Calculated properties

At the binary-encounter-Bethe (BEB) theory on Hartree-Fock orbitals with an ωB97M-V threshold level, gaseous PtO(OH)2 (name: dihydroxooxoplatinum) (remark: not checked against measurements; Hartree-Fock's electronic state may differ from DFT's) shows a peak total electron-impact ionization cross section of 9.54 Å² and an electron energy at the peak of the ionization cross section of 96 eV.

At the RPBE//rev-vdW-DF2 level, surface decomposition of SiClF3* to SiF3* + Cl* on the Si termination of NiSi2(111) (remark: the reactant is unbound in this method, so this means little) shows an activation barrier from the adsorbed reactant of 1.01 eV.

At the RPBE//rev-vdW-DF2 level, the surface reaction cyclo[CH2CH2CH2CH2CH](ads) → cyclo[CH2CH2CH2CHCH](ads) + H(ads) on RhAl(110) with mixed Al/Rh termination (remark: not checked against measurements) shows a reaction energy (each species adsorbed separately) of -0.50 eV.

According to ωB97M-V//ωB97X-D3(BJ), the pre-reactive complex for the protonolysis reaction SiF4 + N2H4 → SiF3NHNH2 + HF in the gas phase (multiplicity = 1) (remark: not checked against measurements) has an enthalpy at 298 K relative to the separated reactants of -45.2 kJ/mol.

According to rev-vdW-DF2, Mo(CO)6 adsorbed on clean cubic TaN(100) (distorted) (intact molecule, surface coverage 0.65 nm^-2) (remark: the same calculation in r2SCAN+rVV10 missed its lab check; the thin slab distorts; the surface is metastable, as it has a lower form) has an adsorption energy (negative if bound) of -2.85 eV.

At the hybrid DFT (HSE06) level, an undercoordinated In with one dangling bond, two bonds to P and one to O near the interface of Al2O3-capped, In-terminated InP(001) (0.4 Å into the InP from interface 2, the lower cation-terminated (001) face of InP against Al2O3, total charge 0, reaction: In• + H2O → In-OH + H) (remark: one path at one site in one model; the released atom ends up bonded, not free; the products have a lower arrangement; not checked against measurements) shows a reverse barrier of 0.45 eV.

According to r²SCAN with spin–orbit coupling, NbRh in Pmma (remark: not checked against measurements; the lattice has imaginary phonons at 295 K in one or more functionals) has a ballistic conductance per area (across the (001) plane) of 0.897 ×10¹⁵ S/m², a ballistic conductance per area (across the (100) plane) of 0.681 ×10¹⁵ S/m², a ballistic conductance per area (across the (010) plane) of 0.963 ×10¹⁵ S/m², a ballistic conductance per area (across the (110) plane) of 0.970 ×10¹⁵ S/m², a ballistic conductance per area (across the (101) plane) of 0.885 ×10¹⁵ S/m² and a ballistic conductance per area (across the (011) plane) of 1.02 ×10¹⁵ S/m².

According to rev-vdW-DF2, the elementary step CH2C(CH)CCH* → CH2C(C)CCH* + H* on the Ru/Si-terminated (110) surface of RuSi in the CsCl structure type (remark: not checked against measurements) has a reaction energy (each species adsorbed separately) of 0.64 eV.